DFT results

PBEsol run on La2CoGa10 in I4/mmm finished: ΔEf = -0.50 eV/atom
r2SCAN+D4 run on C6H18AlCl3N2 in Pnma, ε = +2% along [100], all other strain components zero (remark: doubtful) finished: harmonic mean of the directional hole effective masses = 3.239 mₑ
PBEsol run on MgB2GeO6 in R-3, strained +3% in shear between [1-100] and [0001] finished: harmonic mean of the directional hole effective masses = 1.478 mₑ, elastic strain energy = 1.735 meV/atom, shear component of the stress tensor = 2.135 GPa
WC run on LuZrFeGe2 in C2/m finished: DOS near EF (about ±0.2 eV) = 0.677 states/eV per atom
PET-OMat-S (machine-learned potential) run on Ba6NiCu in P-31c finished: lowest zone-center optical phonon frequency (negative if imaginary) = 23.69 cm-1
HISS run on MnFe3Ni12 in P4/mmm, with the lattice vectors of MnPd3Ni12 finished: calculated VBM–CBM gap = 0.00 eV
PBEsol run on Co7Cu in Imm2 (remark: doubtful: the average over energy may be far from the value at the Fermi level itself, and can even change the other way) finished: DOS near EF (about ±0.2 eV) = 0.923 states/eV per atom
r2SCAN run on β-Mg2Si finished: cell parameter a = 6.328 Å, D_calc = 2.010 g/cm^3, avg. NN distance rNN = 2.740 Å [lab value: a = 6.35 Å (anti-fluorite, 298 K), density = 1.99 g/cm³ (cubic, 298 K)]
r2SCAN run on SrCuMn2F8 in Cmmm, with the lattice vectors of SrCuFe2F8 (remark: doubtful) finished: largest single-site spin moment (m_max) = 4.513 Bohr magnetons
MACE-MPA-0 (machine-learned potential) run on Hf3Ti5C4S2O2 in Pm finished: bulk modulus = 184 GPa
vdW-DF-cx run on TlNiRhCl6 in P-31m finished: largest single-site spin moment (m_max) = 1.407 Bohr magnetons
SevenNet-l3i5 (machine-learned potential) run on PbRhF6 in R-3 finished: Voigt–Reuss–Hill shear modulus = 11.46 GPa, Hill Young's modulus EH = 28.44 GPa, elastic stiffness constant C11 = 28.42 GPa, elastic stiffness constant C12 = 4.53 GPa, elastic stiffness constant C13 = 17.30 GPa, elastic stiffness constant C33 = 45.42 GPa